Simulation summary

When the reaction [CH3O3S]* + MoCl5 → Cl* + [CH3O3S]MoCl4* at a full inhibitor layer of methanesulfonic acid (bound by MeSO3H → CH3SO3* + ½ H2; 5.9 per nm²) on Mo (110), bare (in-plane cell area 1.54 nm²) is calculated with r2SCAN+rVV10 (remark: not checked against measurements; from a constrained structure, not a true saddle; includes a rearrangement of the surface; the top may be a constrained point on the way into the layer), the ETS relative to the separated reactants is -0.50 eV.
We ran hybrid DFT (HSE06) on antisite Zn on the Ga sublattice neighboring antisite Zn on the Ga sublattice in indium gallium zinc oxide [P2/m] (Ga and Zn ordered in rows, charge -1, spin 1/2, about Cs symmetry, nucleus: Zn with 4 O at 1.94 to 2.00 Å, 2.46 Å from the atom with the most spin) (remark: the isotropic part lacks core polarization) and found that its isotropic part of the zinc-67 hyperfine coupling is -24.3 MHz and its axial component (A∥ − A_iso)/2 of the ⁶⁷Zn hyperfine tensor is 2.95 MHz.
We ran HISS on Si-site Re in alpha-quartz silicon(IV) oxide [P3_221] (net spin moment: 4 μB for charge -1, 3 μB for charge -2, metastable defect configuration for charge -2) (remark: the spin is unsure; this method missed its lab check) and found that its transition level ε(-/2-) measured from the VBM is 8.29 eV and its transition level ε(-/2-) measured down from the CBM is 0.68 eV.
When the reaction Ru(EtCp)(dmpd)* + O* → Ru(CH3C(CH)CHC(CH2)CH3)(EtCp)* + OH* on Ru(0001) precovered with 5.0 O per nm² (1.59 nm² cell, dmpd: 2,4-dimethylpentadienyl) is calculated with optB88-vdW//rev-vdW-DF2 (remark: the same calculation in rev-vdW-DF2 missed its lab check on clean surfaces' barriers; the clean surface's cell may differ in width), the difference in gas-referenced transition-state energy between the covered and clean surfaces (covered − clean) is 0.57 eV.
We ran r2SCAN+rVV10 on a free-standing (110) slab of polar orthorhombic (Pca21) HfO2 with 8 cation layers (bulk P along [001], H2O surface density of 1 per 36 Å² on each of the two faces) (remark: not checked against measurements; sensitive to the arrangement of H) and found that its magnitude of the vacuum potential step across the slab is 0.00 eV and its ionization energy shift with respect to the bare film (referenced to the bulk band edge, average of both faces) is 0.27 eV.
We ran r2SCAN+rVV10 on the band of the symmetric Mo-O stretch of O bonded to Mo (one mode per cell) at the reacting site after the step Si-H* + MoO2Cl2 → Si-MoO2Cl* + HCl on H/Si(110) at 1 ML coverage (one H atop each surface Si) (1.3 nm² per periodic cell) (remark: the product may have lower forms) and found that its mean bond distance of the stretching bonds is 1.685 angstrom and its longitudinal Cartesian force constant between the bonded atoms is 48.9 eV/Å².